Simulation summary

* AlNbTiC (P3̄m1), Hf-on-Ti substitution, dopant: Hf, 25%: DFT-r2SCAN density of states within about 0.4 eV of the Fermi level 0.329 states/eV per atom
* Sc₇As₂Te₂ (Imm2): r2SCAN+SOC (remark: doubtful: the average over energy may be far from the value at the Fermi level itself, and can even change the other way) density of states within about 0.4 eV of the Fermi level 0.864 states/eV per atom
* In₉Mg₂Sr (P4/mmm), neutral antisite In on the Mg sublattice, 24-atom supercell: DFT-PBEsol density of states within about 0.4 eV of the Fermi level 0.443 states/eV per atom
* CrMo₂NbN₄ (P3m1): MS0 density of states within about 0.4 eV of the Fermi level 0.508 states/eV per atom
* NbIr (Pmma): DFT-r2SCAN density of states within about 0.4 eV of the Fermi level 0.819 states/eV per atom
* Zn₂Pd₈Se (P4/mmm): DFT-PBEsol density of states within about 0.4 eV of the Fermi level 0.660 states/eV per atom
* CoFeSc₄Si₂Ge₂ (Cm): DFT (LDA) density of states within about 0.4 eV of the Fermi level 0.674 states/eV per atom
* Ta2TiC3 (Pmmm): r2SCAN+SOC density of states within about 0.4 eV of the Fermi level 0.300 states/eV per atom
* ZnHf₄N₂ (P2₁/m): DFT-r2SCAN density of states within about 0.4 eV of the Fermi level 0.294 states/eV per atom
* NbTaC (P3m1), neutral antisite Ta on the Nb sublattice, 27-atom supercell: optPBE-vdW density of states within about 0.4 eV of the Fermi level 0.352 states/eV per atom
* G-phase Al₁₂Mn, Co-on-Al substitution, dopant: Co, 4.17%: optB88-vdW density of states within about 0.4 eV of the Fermi level 0.458 states/eV per atom
* Ni3In (P63/mmc), Sn substituting for Ni, 1 in 18: DFT-r2SCAN density of states within about 0.4 eV of the Fermi level 0.913 states/eV per atom, largest spin moment on one atom 0.000 μB
* Heusler InAu₂Hf, Mg-on-In substitution, 1 of 8 replaced: r2SCAN+SOC density of states within about 0.4 eV of the Fermi level 0.274 states/eV per atom
* Rh₂Sr₂GeSi (P4mm), neutral native Si interstitial, 24-atom supercell: DFT-r2SCAN density of states within about 0.4 eV of the Fermi level 0.406 states/eV per atom
* Ba3LaSn2O9 (P-3m1), Ga substituting for Sn, 1 in 4: DFT-HSE06 density of states within about 0.4 eV of the Fermi level 0.619 states/eV per atom
* CoTbC (P4₂/mmc), Y-on-Tb substitution, dopant: Y, 25%: HSE12s (remark: doubtful: the cell isn't fully relaxed) density of states within about 0.4 eV of the Fermi level 0.241 states/eV per atom, spin polarisation near the Fermi level -30.99 %, net spin moment of the cell 26.48 μB, largest spin moment on one atom 5.974 μB
* WMo3P6As2 (Cm), Sn substituting for P (site 2 of 6), 1 in 18: optB88-vdW density of states within about 0.4 eV of the Fermi level 0.243 states/eV per atom
* Pt₄Ta₄SiGe₃ (Cm): r2SCAN+SOC density of states within about 0.4 eV of the Fermi level 0.336 states/eV per atom, energy of mixing from TaPtGe and TaPtSi in the P21/m structure 5.755 meV/atom
* Nb₄Ta₃C₂N₅ (P3m1), Si-on-C substitution (site 1 of 2), dopant: Si, 25%: DFT-r2SCAN density of states within about 0.4 eV of the Fermi level 0.360 states/eV per atom
* Ni₄La₄Ge₂AsP (Imm2): DFT-r2SCAN density of states within about 0.4 eV of the Fermi level 0.638 states/eV per atom, energy of mixing from La2Ni2GeAs and La2Ni2GeP in the P-6m2 structure -1.345 meV/atom
* Sr₇Ba₂ (P3̄m1): optPBE-vdW density of states within about 0.4 eV of the Fermi level 1.453 states/eV per atom
* MgAu5Cu4 (P4/mmm): DFT-r2SCAN density of states within about 0.4 eV of the Fermi level 0.274 states/eV per atom
* GaInHf₄ (P4/mcc), neutral antisite Hf on the Ga sublattice, 24-atom supercell: optB88-vdW density of states within about 0.4 eV of the Fermi level 0.850 states/eV per atom
* Ni₂CoRuSi₈ (Fmmm), Cu-on-Ni substitution, 1 of 4 replaced: r2SCAN+SOC density of states within about 0.4 eV of the Fermi level 0.244 states/eV per atom